Calculated properties

We ran HSE06 on a Mo atom occupying a Zr lattice site in tetragonal ZrO2 and found that its zero-phonon line (ZPL) for electron capture at q = +2 is 2.96 eV, its relaxation energy E_rel (electron capture, initial charge +2) is 1.06 eV, its average phonon energy ⟨ħω⟩ for electron trapping at a defect of charge +2 is 91 meV, its lower bound to the Huang-Rhys S factor for electron capture at a centre in charge state +2 is 11.7, its classical barrier height E_b for radiationless electron capture at defect charge +2 is 0.85 eV and its E_em (radiative e⁻ capture, initial charge +2) is 1.90 eV.

When a Zn atom (bonded to 4 O; 3.83 Å from the defect) at interstitial H (charge +1; as a hydroxyl; nearest metals Zn at 2.4 Å, Zn at 2.5 Å, In at 2.6 Å, Ga at 2.9 Å and In at 3.0 Å) in melt-quenched amorphous InGaZnO4 (quench rate 3 K/ps) is calculated with LAK on r2SCAN geometries (remark: such values missed their lab check; a learned potential made the glass; includes a lasting rearrangement of the glass), the ⁶⁷Zn NMR quadrupolar coupling parameter C_Q is -25.2 MHz.

When Mn_2 cluster adsorbed on W(110) (most favorable adsorption geometry found, cluster unreacted with the surface) is calculated with r2SCAN+rVV10 (remark: this method missed its lab check), the binding energy per atom relative to isolated adatoms (positive = bound) is 0.08 eV, the reaction energy for cluster(N) → cluster(N−1) + isolated adatom, all adsorbed is 0.16 eV and the binding energy per atom relative to free atoms (positive = bound) is 3.59 eV.

When Li2Pt (space group P6/mmm, hexagonal) (structure optimized with r2SCAN) is calculated with PBEsol + Boltzmann transport with a constant mean free path (remark: not checked against measurements; the lattice has imaginary phonons at 295 K in one or more functionals), the transverse Lorentz-force magnetoresistance Δρ/ρ (mean over three axes, B × MFP = 100 T nm) is 0.36 %, the transverse Lorentz-force magnetoresistance Δρ/ρ (mean over three axes, B × MFP = 1000 T nm) is 19 %, the longitudinal orbital magnetoresistance Δρ/ρ at Bℓ = 100 T nm, averaged over three axes is 0.15 % and the longitudinal orbital magnetoresistance Δρ/ρ at Bℓ = 1000 T nm, averaged over three axes is 7.7 %.

We ran HSE06-D3(BJ)//r2SCAN+rVV10 on the reaction N-H* + WF6 → N-WF5* + HF at a full inhibitor layer of acetic acid (bound by AcOH + NH2* → C2H3O2* + NH3; 4.3 per nm²), less one molecule per cell, on a-Si3N4 with 4.3 NH2/nm² and 4.3 NH/nm² (simulation cell cross-section 1.16 nm²) (remark: not checked against measurements; its edge-sharing tetrahedra may be unusually reactive; one patch of a glass that a learned potential made; the slab has a lower form) and found that its transition-state energy referenced to the reactants at infinite separation is 0.52 eV, its energy barrier with respect to the adsorbed state is 1.21 eV, its ΔE‡ shift of the TS level by the inhibitor (inhibited − uninhibited, best site on each) is 1.16 eV, its reaction energy before product desorption, relative to the separated reactants is -0.97 eV and its reaction energy from the separated reactants to the separated products is -0.39 eV.

We ran r2SCAN-D4//PBE0-D3(BJ) on the gas-phase reaction SiH3I → SiH3 + I and found that its BDE at 298 K is 293.3 kJ mol⁻¹.

When the reaction C6H4N3* + H2 → benzotriazole + H* at a full inhibitor layer of benzotriazole (bound by benzotriazole + OH* → C6H4N3* + H2O; 3.6 per nm²) on amorphous Al2O3 with 7.2 OH/nm² (simulation cell cross-section 1.11 nm²) is calculated with HSE06-D3(BJ)//r2SCAN+rVV10 (remark: r2SCAN+rVV10 missed its lab check on layers' densities and losses; one patch of a glass that a learned potential made; other bonds change too; the slab has a lower form), the transition-state energy referenced to the reactants at infinite separation is 1.40 eV, the reaction energy before product desorption, relative to the separated reactants is 0.33 eV, the reaction energy from the separated reactants to the separated products is 1.78 eV and the E_des of the gaseous product is 1.45 eV.

We ran ωB97M-V//PBE0-D3(BJ) on the gas-phase reaction Si(NHMe)(NMe2)3 → SiH(NMe2)3 + HN=CH2 (remark: not checked against measurements) and found that its molar enthalpy of reaction, Δ_rH_m, at 298 K is 178.3 kJ mol⁻¹, its Gibbs free energy of reaction at 298 K and 1 bar is 129 kJ mol⁻¹, its Gibbs free energy of reaction at 500 K and 1 bar is 95 kJ mol⁻¹ and its Gibbs free energy of reaction at 700 K and 1 bar is 62 kJ mol⁻¹.